Computed values

Task: estimate the r²SCAN+rVV10 result for the reaction SiH3CH3(g) → SiH3* + CH3* (dissociative adsorption) at the two atoms of one dimer (bare Si and bare Si) on (001)-oriented Si with an otherwise Cl-saturated 2×1 surface reconstruction (2.36 nm² surface cell) (remark: not checked against measurements).
Answer: initial-state adsorption energy ΔE_ads (negative if energetically favourable) -0.73 eV and product energy relative to the isolated reactants -2.54 eV

Q: What does B2GP-PLYP-D3(BJ)//ωB97X-D3(BJ) give for gaseous W(CO)4(PH3) (name: tetracarbonyl(phosphine)tungsten) (remark: not checked against measurements)?
A: The vertical ionization potential is 7.93 eV, the AIE is 7.81 eV, the VEA is 1.53 eV, the electron affinity (adiabatic) is 1.73 eV and the vertical detachment energy of the anion is 2.01 eV.

Task: estimate the r²SCAN with spin–orbit coupling result for Pt5CdAs (space group P4/mmm) (r2SCAN lattice parameters and atomic positions).
Answer: (ρ₀λ)_a, constant mean free path 16.7 ×10⁻¹⁶ Ω m², (ρ₀λ)_c, constant mean free path 17.2 ×10⁻¹⁶ Ω m² and ρ×λ figure of merit (constant mean free path, from the isotropic average of the conductivity tensor) 16.9 ×10⁻¹⁶ Ω m²

Q: What does r²SCAN with semicore states give for an In atom (bonded to 6 O at 2.15 to 2.39 Å) in amorphous In-Zn oxide (In:Zn = 1:1) (defect-free, quenched sample 1) (remark: such values missed their lab check, which had only other elements; a learned potential made the glass)?
A: The nuclear quadrupole interaction constant C_Q(¹¹⁵In) is 161 MHz.

Q: What does HSE06-D3(BJ)//r²SCAN+rVV10 give for the reaction O-H* + SiMe3(NMe2) → O-SiMe3* + HNMe2 (first ligand exchange) on hydroxylated monoclinic ZrO2(-111), with 4.5 bridging OH per nm² (1.33 nm² cell) (remark: not checked against measurements)?
A: The binding energy before reaction (negative if bound) is -1.03 eV, the energy of the separated products relative to the separated reactants is -1.20 eV, the ΔE_rxn from the separated reactants to the adsorbed products, prior to desorption is -1.71 eV and the E_des (product) is 0.52 eV.

Task: estimate the DLPNO-CCSD(T)/CBS//B3LYP-D4 plus ωB97M-V/SMD solvation result for the Si(CH3)4 + HF reaction yielding CH4 + SiF(CH3)3 in water (1 M undissociated species in pure water, implicit solvent only) (remark: checked against only a few measurements; the continuum hydrates HF too weakly).
Answer: free-energy change ΔG from reactants to products at 25 °C -142.3 kJ/mol

Q: What does optB88-vdW//rev-vdW-DF2 give for cyclo[C(CHCH2)CHCHCHCH]* → cyclo[C(CHCH)CHCHCHCH]* + H* on Ru(10-11) (remark: the same calculation in rev-vdW-DF2 missed its lab check)?
A: The ETS − EIS, with the adsorbed reactant as initial state is 0.47 eV.

Q: What does transition-state theory on rev-vdW-DF2//r²SCAN+rVV10 give for SiCl4 adsorbed on amorphous Si3N4 with 4.3 NH2 and 4.3 NH per nm² (1.16 nm² cell, gas at 10 Pa) (remark: not checked against measurements; includes a surface proton's move; one patch of a glass that a learned potential made; the slab has a lower form)?
A: The log10 of the equilibrium fractional coverage by the intact molecule at 250 °C, ignoring reactions is -4.2.

Task: estimate the r²SCAN-D4//ωB97X-D3(BJ) result for gaseous TiCl2(NH2)2 (name: diamidodichlorotitanium) (remark: not checked against measurements).
Answer: vertical ionization potential 9.53 eV, AIE 8.86 eV, VEA 0.53 eV, electron affinity (adiabatic) 1.21 eV and vertical detachment energy of the anion 1.60 eV

Task: estimate the binary-encounter-Bethe (BEB) theory on Hartree-Fock orbitals with an ωB97M-V threshold result for gaseous TaCl5(NMe3) (name: pentachloro(trimethylamine)tantalum) (remark: not checked against measurements; Hartree-Fock's electronic state may differ from DFT's).
Answer: total electron-impact ionization cross section at 12 eV 0.191 Å², total electron-impact ionization cross section at 15 eV 2.52 Å², total electron-impact ionization cross section at 20 eV 9.12 Å², total electron-impact ionization cross section at 30 eV 18.6 Å², total electron-impact ionization cross section at 50 eV 26.6 Å² and total electron-impact ionization cross section at 70 eV 28.3 Å²

Task: estimate the RPBE on r²SCAN geometries result for Na migration by the vacancy mechanism in HfN (space group Fm-3m) (on Hf's site, paired with a vacancy of Hf) (remark: not checked against measurements; activation energies built on it missed their lab check).
Answer: migration energy for three-dimensional diffusion 3.91 eV and E_saddle,max (solute hops) − E_min (solute–vacancy pair) 2.33 eV

Task: estimate the r²SCAN ΔSCF on r²SCAN+rVV10 geometries result for a Si atom (in ClSi; bonded to Cl, and to Ni and 2 Si of the surface) of reacted SiCl2 (split into ClSi (on Ni and Si) and Cl (on Si)) on bare NiSi(010), in the setting Pnma, whose b is the shortest axis (coverage 0.89 per nm²) (remark: not checked against measurements; the thin slab distorts; the surface is metastable, as it has a lower form; other products may be lower).
Answer: XPS chemical shift of Si 2p3/2 vs. Si bonded to 2 Cl in SiCl2(g) (adsorbate-free surface work function added) -4.76 eV, initial-state Si 2p3/2 binding energy shift (vs. Si bound to 2 Cl in gaseous SiCl2, work function of the adsorbate-free surface added) -0.84 eV and relaxation contribution to the Si 2p3/2 chemical shift relative to Si bonded to 2 Cl in the free SiCl2 molecule, after addition of the adsorbate-free substrate's work function -3.92 eV

Q: What does r²SCAN on r²SCAN+rVV10 geometries give for a surface Rh atom (bonded to 9 Rh, and to C and Co of the adsorbate; 0.2 Å above the adsorbate-free surface's top heavy atom; one of 2 alike) beside reacted Co(CO)3(NO) (split into C2CoNO3 (on Rh) and CO (on Rh)) on clean Rh(111) (1.01 nm⁻² coverage) (remark: other products may be lower)?
A: The Bader charge on Rh in the ground state is 0.01 e and the Bader charge of Rh with the core hole (hole charge included) is -0.10 e.

Task: estimate the rev-vdW-DF2 result for the band of the antisymmetric Si-H stretch of SiH3 bonded to Si (one mode per cell) at the reacting site after the step SiH4(g) → SiH3* + H* (at the two atoms of one dimer (bare Si and bare Si)) on clean Si0.25Ge0.75(001)-2×1 (2.5 nm² supercell) (remark: the product may have lower forms).
Answer: mean length of the bonds involved in the stretch 1.497 Å

Q: What does HSE06//r²SCAN+rVV10 give for a rearranged form of amorphous SiO2 with OH, after adsorbing 1.4 HCl per nm² (1.45 nm² cell) (remark: a rebuilt layer, which a real surface needn't reach; one patch of a glass that a learned potential made)?
A: The change in vacuum level on surface modification, aligned to the potential in the slab interior is 0.67 eV.

Q: What does PBE0-D3(BJ)//ωB97X-D3(BJ) give for the gas-phase dissociative ionization e⁻ + ZnMe(GeH3) → Zn(GeH3)⁺ + CH3 + 2 e⁻ (remark: not checked against measurements)?
A: The minimum energy thermochemically required for the reaction at 0 K is 9.76 eV.